2×1-reconstructed clean Si(001) surface at +3.0% biaxial in-plane strain, neutral N atom on Si's site, 2.51 nm² surface cell by r2SCAN+rVV10 (remark: a bare dimer is flat rather than buckled in some state; includes a rearrangement of the surface; on this stretched face a flat dimer may be lower; the dopant has lost some of that site's bonds) -> mean length of the N atom's bonds to the host (in the second atomic layer) 1.80 Å